{"compound": "interstitial H near the interface of amorphous Al2O3 on amorphous SiO2", "system": "2.5 Å into the amorphous Al2O3 from interface 2, bonded to 1 O at charge +1, bonded to 2 Al at charge -1", "method": "DFT-r2SCAN", "remark": "one site in one model; shallow levels aren't counted; its depth differs with its charge", "stable charge state q at E_F = E_V (amorphous Al₂O₃) [e]": 1, "defect charge state with the Fermi level at the conduction band edge of amorphous Al₂O₃ [e]": -1}
{"compound": "In-Ga-O in the amorphous phase (In:Ga at. ratio 1:1)", "system": "In atom (bonded to 6 O; 3.08 Å from the defect) at interstitial H (charge +1; as a hydroxyl; nearest metals Ga at 2.4 Å, In at 2.7 Å, Ga at 3.0 Å, Ga at 3.0 Å and In at 3.1 Å)", "method": "LAK on r²SCAN geometries", "remark": "such values missed their lab check, which had only other elements; a learned potential made the glass", "¹¹⁵In quadrupolar coupling constant C_Q [MHz]": 172}
{"compound": "bare Ru(0001) slab", "system": "acetic acid adsorbed, 1.01 nm² surface unit cell", "method": "transition-state theory on rev-vdW-DF2//r²SCAN+rVV10", "remark": "this method missed its lab check on desorption", "k_B T² d ln k_des/dT for molecular desorption at 250 °C [eV]": 0.86, "log10 of the molecular desorption rate constant in s⁻¹ at 150 °C": 6.4, "log10 of the molecular desorption rate constant in s⁻¹ at 250 °C": 8.4, "log10 of the molecular desorption rate constant in s⁻¹ at 350 °C": 9.7, "log10 of the molecular desorption rate constant in s⁻¹ at 450 °C": 10.6}
{"compound": "interstitial B at the coincidence interface of tetragonal MoSi2(110) with N-terminated TiN(111)", "system": "most stable site, one solute atom per 0.71 nm², matched at 4:9 surface cells, rotated by 0.1°, TiN strained by 0.9% and 0.6%", "method": "DFT-r2SCAN", "remark": "an idealized interface, with no sites tried inside the TiN", "r_min(B–N) measured from the solute [Å]": 1.42, "Bader charge of solute B [e]": 0.37, "Voronoi cell volume of the B solute [Å3]": 11.9}
{"compound": "bare W(110) slab", "system": "Mo(CO)6 adsorbed on a full inhibitor layer of hexafluoroacetylacetone (enol) (bound by Hhfac → C5HO2F6* + ½ H2; 2.0 per nm²), less one molecule per cell,, 1.48 nm² surface unit cell", "method": "r²SCAN+rVV10", "remark": "not checked against measurements", "molecular ΔE_ads (negative for binding) [eV]": -4.13}
{"compound": "rutile (TiO₂)", "system": "Nb_{Ti} center, growth conditions chosen to minimise the dopant's formation energy, chemical potentials of -1.17 eV (Nb) and -2.73 eV (Ti) referenced to the elements", "method": "r²SCAN with HSE06 band edges + a polaron self-interaction correction", "remark": "not checked against measurements", "ΔE_f(q = 0) with the Fermi energy at the VBM [eV]": 0.17}
{"compound": "sapphire (Al₂O₃)", "system": "nearest-neighbor V_{Al}–C_{Al} pair, charge +3, spin 5/2, about C1 symmetry, nucleus: O with 4 Al at 1.86 to 2.08 Å, 2.43 Å from the atom with the most spin", "method": "DD-PBE0 on HSE06 geometries", "¹⁷O Fermi contact term [MHz]": -5.29, "anisotropic part b of the ¹⁷O hyperfine interaction (A∥ = a_iso + 2b) [MHz]": -5.16, "oxygen-17 quadrupole coupling constant (QCC) [MHz]": -1.03, "net spin within the atom's Voronoi cell [electrons]": 0.146}
{"compound": "a-SiOₓ (x = 1.75, Si₄₀O₇₀ model)", "system": "one H2O molecule", "method": "transition-state theory on r²SCAN on r²SCAN+rVV10 geometries", "remark": "not checked against measurements; the glass is a bond-switching model; may hold only below about 10^3 Pa; uncertain by an order of magnitude or more; a real film may be far more permeable", "log₁₀[P/(mol m⁻¹ s⁻¹ Pa⁻¹)] for the dilute gas at 25 °C, 5-cell median": -24.9}
{"compound": "vacant O site near the boundary between non-crystalline Al₂O₃ and non-crystalline In₃GaZn₂O₈", "system": "d = 4.2 Å from interface 1 into a-Al₂O₃, local coordination 3 × Al", "method": "HISS", "remark": "one site in one model; one charge is only metastable; the same calculation in HSE06 missed its lab check", "(+1/0) charge transition level above the VBM of amorphous In₃GaZn₂O₈ [eV]": 4.35}
{"compound": "decomposition of surface-bound MoOF to surface-bound MoF and O on Mo(110) with 8.9 coadsorbed C atoms per nm²", "system": "1.12 nm² surface supercell", "method": "optB88-vdW//rev-vdW-DF2", "remark": "the same calculation in rev-vdW-DF2 missed its lab check on clean surfaces' barriers; the surface itself rearranges; the layer rearranges into a higher form than its reference, and a lower one may exist; the layer has a lower arrangement that the search missed; may include a further rebuilding of the surface", "E_a of the reverse step, with the products adsorbed apart as the reference [eV]": 0.96}
{"compound": "an isolated pair of neutral Nb and Rh atoms", "system": "lowest electronic state found, relative to the separate atoms", "method": "scalar-relativistic Hartree-Fock", "remark": "not checked against measurements", "energy relative to the separated atoms at R = 1.3 Å [eV]": 41.86, "energy relative to the separated atoms at R = 1.4 Å [eV]": 25.15, "energy relative to the separated atoms at R = 1.5 Å [eV]": 14.81, "energy relative to the separated atoms at R = 1.6 Å [eV]": 8.693, "energy relative to the separated atoms at R = 1.8 Å [eV]": 3.304, "energy relative to the separated atoms at R = 2 Å [eV]": 1.827}
{"compound": "originally adsorbate-free amorphous InGaZnO₄ following oxygen-to-chlorine exchange (6.0 O removed per nm², 2 Cl added per O removed)", "system": "surface unit cell of 1.16 nm²", "method": "rev-vdW-DF2//r²SCAN+rVV10", "remark": "a rebuilt layer, which a real surface needn't reach; one patch of a glass that a learned potential made", "surface-modification-induced change in vacuum level relative to the electrostatic potential at the slab center [eV]": 0.89}
{"compound": "gas-phase dissociative ionization e⁻ + MoOCl(OEt) → MoO(OEt) + Cl⁺ + 2 e⁻", "method": "B2GP-PLYP-D3(BJ)//ωB97X-D3(BJ)", "remark": "not checked against measurements", "E_th (thermochemical, 0 K) [eV]": 17.26}
{"compound": "gas-phase reaction [Al(SiMe3)3]2 → 2 Al(SiMe3)3", "method": "ωB97M(2)//PBE0-D3(BJ)", "remark": "not checked against measurements", "298 K dissociation enthalpy [kJ/mol]": 118.6}
{"compound": "H interstitial near the amorphous HfO₂/monolayer MoS₂ interface", "system": "on the a-HfO₂ side, 0.2 Å from interface 1, bonds: 1 O at charge +1, 1 Hf at charge -1", "method": "HSE06+D3(BJ)", "remark": "one site in one model; one charge is only metastable; this method missed its lab check", "CTL (+1/-1) referenced to the VBM of single-layer MoS₂ [eV]": 2.73, "transition level below conduction band of monolayer MoS2 (+1/-1) [eV]": -0.61, "(+1/-1) charge transition level above the VBM of amorphous HfO₂ [eV]": 3.55, "energy from the +1/-1 transition level up to the amorphous HfO₂ CBM [eV]": 2.00}
{"compound": "SiF₄ on Si₀.₅Ge₀.₅(100)-(2×1):H, one H on every dimer atom", "system": "undissociated, 0.82 molecules/nm²", "method": "rev-vdW-DF2//r²SCAN+rVV10", "remark": "not checked against measurements; one random arrangement of the alloy", "E_slab+ads − E_slab − E_ads,free [eV]": -0.19}
{"compound": "Gd,Ti-codoped polar orthorhombic (Pca2_1) ZrO₂ with Gd on 6.25% and Ti on 3.12% of the cation sites and compensating vacancies on 1.56% of the O sites", "system": "stress-free, Zr₂₉Gd₂TiO₆₃ SQS supercell, one configuration", "method": "r²SCAN+rVV10", "volumetric mass density [g cm⁻³]": 6.082, "effective polar-mode frequency [cm⁻¹]": 285}
{"compound": "Al2 cluster on H-terminated Si(111) (one H per top Si atom)", "system": "most stable structure located, not reacted with the substrate", "method": "HSE06+D3(BJ)//r²SCAN+rVV10", "remark": "the same calculation in r2SCAN+rVV10 missed its lab check; rests on an intact structure that is metastable against reacting with the surface", "E_b/n relative to isolated gas-phase atoms (positive = bound) [eV]": 1.39}
{"compound": "gas-phase dissociative ionization e⁻ + InMe(NMe2)2 → In(NMe2)2⁺ + CH3 + 2 e⁻", "method": "r²SCAN-D4//ωB97X-D3(BJ)", "remark": "not checked against measurements; a ground state's spin is unsure", "E_th (thermochemical, 0 K) [eV]": 8.80}
{"compound": "AlPd", "space_group": "P2₁3", "system": "Cᵢ center", "method": "LAK + defect scattering theory", "remark": "not checked against measurements", "Δρ_0/c in the dilute limit [μΩ cm per at.%]": 33.1}
{"compound": "one additional N atom incorporated in an amorphous Ta₄N₅ matrix", "system": "in one cell, at the most stable site, with nearby atoms Ta 2.11, Ta 2.15, Ta 2.17, Ta 2.19, Ta 2.32 Å away, without zero-point energy", "method": "PBEsol on rescaled r²SCAN geometries", "remark": "not checked against measurements; the glass itself settled at a site, which makes this unsure; a most stable site has a host atom moved to another place, and a lower one may have been missed; a learned potential made the glass", "dissolution energy per atom from gaseous N₂ at the most stable site [eV]": -1.89}
{"compound": "one adsorbed Cu atom at a B-type step (triangular microfacet) of Cu(111) with an alternating Cu–Ru step edge", "method": "transition-state theory on PBEsol", "remark": "the same calculation in r2SCAN+rVV10 missed its lab check on barriers; the added element's arrangement is assumed", "per-path rate constant for interlayer hopping down the step at 25 °C [s⁻¹]": 780000, "per-path rate constant for interlayer hopping down the step at 100 °C [s⁻¹]": 1.5e+07, "per-path rate constant for interlayer hopping down the step at 250 °C [s⁻¹]": 4.6e+08, "per-path rate constant for interlayer hopping down the step at 400 °C [s⁻¹]": 3e+09}
{"compound": "W₂C", "space_group": "P3̄1m", "system": "Cu_{C} center, most stable of the symmetry-inequivalent sites, chemical-potential limits from the pure elements or the onset of spontaneous vacancies, other compounds neglected", "method": "DFT-r2SCAN", "remark": "not checked against measurements", "solution energy of Cu under W-rich conditions, relative to bulk Cu [eV]": 3.48, "solution energy of Cu under C-rich conditions, relative to bulk Cu [eV]": 3.56}
{"compound": "fluorinated wurtzite ZnO(10-10), with 11.9 F per nm²", "system": "reaction ZnBr* + F* + SiBr4(g) → ZnBr2* + SiFBr3(g) at a top Zn atom (originally bonded to 4 F and 1 O), 1.34 nm² cell", "method": "rev-vdW-DF2//r²SCAN+rVV10", "remark": "not checked against measurements; a state may be metastable; the surface is metastable, as it has a lower form", "energy change on ligand uptake [eV]": -1.00}
{"compound": "In-Zn-O in the amorphous phase (In:Zn at. ratio 1:3)", "system": "O atom (neighbours Zn at 1.89 Å (which has 4 O), Zn at 2.07 Å (5 O), In at 2.10 Å (6 O), In at 2.42 Å (6 O); 2.61 Å from the defect) at interstitial H (charge -1; as H on metal; nearest metals Zn at 1.6 Å, Zn at 1.9 Å, In at 2.9 Å, Zn at 3.0 Å and Zn at 3.0 Å)", "method": "DFT-r2SCAN", "remark": "not checked against measurements; a learned potential made the glass; usually not the lowest form at this charge; without the cell's charged background, about 0.2 eV higher per unit of positive charge; with the core hole its sign may differ", "ΔE_B(O 1s, initial state) with respect to the pristine-film O average [eV]": -0.67, "initial-state ΔBE(O 1s) vs. the same atom without the defect [eV]": -0.65}
{"compound": "bare TiN(100) against amorphous SiO₂ terminated by 4.1 OH per nm²", "system": "initial uptake of Mo(C6H6)2 after the inhibitor butanethiol (100 Pa; a layer with a one-molecule gap in each cell wherever it stays), precursor supplied at 10 Pa", "method": "transition-state theory on optB88-vdW//r²SCAN+rVV10 (no better than guessing on published processes)", "remark": "r2SCAN+rVV10 missed its lab check on sticking probabilities; first steps on ideal surfaces, not a film's selectivity; one patch of a glass that a learned potential made; the limits are for a further step that takes 1 s or no time; the slab has a lower form; this approach missed its lab check on selectivity; uptake on SiO2 may be too low; uptake on TiN(100) is rough", "lower limit of lg(r_TiN(100)/r_SiO₂) at 150 °C": -38.1, "lower limit of lg(r_TiN(100)/r_SiO₂) at 250 °C": -31.2, "lower limit of lg(r_TiN(100)/r_SiO₂) at 350 °C": -26.2, "upper bound of the log10 uptake-rate ratio of TiN(100) to SiO₂ at 150 °C": -34.7, "upper bound of the log10 uptake-rate ratio of TiN(100) to SiO₂ at 250 °C": -25.5, "upper bound of the log10 uptake-rate ratio of TiN(100) to SiO₂ at 350 °C": -19.1}
{"compound": "hydroxylated monoclinic ZrO2(-111), with 4.5 bridging OH per nm²", "system": "MoO2Cl2 adsorbed on a full inhibitor layer of butylphosphonic acid (bound by BuPO3H2 + OH* → PC4H10O3* + H2O; 4.5 per nm²), 1.33 nm² cell", "method": "rev-vdW-DF2//r²SCAN+rVV10", "remark": "not checked against measurements; the reference layer relaxed to a lower form", "molecular ΔE_ads (negative for binding) [eV]": -0.44}
{"compound": "SiF₃I(ads) → SiF₃(ads) + I(ads) on Si-terminated NiSi₂(111)", "method": "rev-vdW-DF2", "remark": "not checked against measurements", "energy change of the surface reaction, each species adsorbed on its own [eV]": -1.04}
{"compound": "uncovered Ir(111) surface", "system": "reaction MoOCl4 → MoOCl3* + Cl* (dissociative adsorption), surface cell area 1.02 nm²", "method": "r²SCAN+rVV10", "remark": "the saddle covers only a later part of the step", "d(Mo–Cl) at the TS (bond cleaved) [Å]": 3.21, "lower bound on the imaginary vibrational wavenumber of the transition state [cm⁻¹]": 57}
{"compound": "Ga-Zn-O in the amorphous phase (Ga:Zn at. ratio 1:1)", "system": "Ga atom (neighbours O at 1.81, 1.84 and 1.85 Å; nearest metal Ga at 3.03 Å; 1.92 Å from the defect) at an O vacancy (charge +1; the missing O was bonded to 2 Ga and 1 Zn; nearest metals Ga at 1.9 Å, Ga at 1.9 Å, Ga at 3.5 Å, Ga at 3.6 Å and Zn at 3.6 Å)", "method": "DFT-r2SCAN", "remark": "not checked against measurements; a learned potential made the glass; the structure isn't a minimum in HSE06; this method's Ga and In couplings were 30 to 70% too small in two measured radicals; the isotropic part lacks core polarization; this form is never the stable one in HSE06", "Fermi contact term of the ⁶⁹Ga nucleus [MHz]": 574, "principal value of A(⁶⁹Ga) with the smallest magnitude [MHz]": 534, "gallium-69 principal hyperfine parameter A of intermediate magnitude [MHz]": 540, "largest-magnitude principal value of the ⁶⁹Ga hyperfine tensor [MHz]": 650}
{"compound": "the reaction AlH(iPr-amd)* → AlH* + iPr-amd* on Co(0001)", "system": "iPr-amd: N,N'-diisopropylacetamidinate", "method": "r²SCAN+rVV10//rev-vdW-DF2", "remark": "the same calculation in rev-vdW-DF2 missed its lab check; its magnetic state may differ from rev-vdW-DF2's", "energy barrier for the surface reaction from the adsorbed initial state [eV]": 0.31}
{"compound": "amorphous Ga2O3", "system": "O atom (bonded to 4 Ga; 2.97 Å from the defect) at an O vacancy (charge +2; the missing O was bonded to 3 Ga; nearest metals Ga at 2.3 Å, Ga at 2.4 Å, Ga at 2.7 Å, Ga at 3.0 Å and Ga at 3.3 Å)", "method": "HSE06 on r²SCAN geometries", "remark": "such values missed their lab check; a learned potential made the glass; the sign means little, as η is near 1", "¹⁷O QCC (C_Q) [MHz]": 3.85}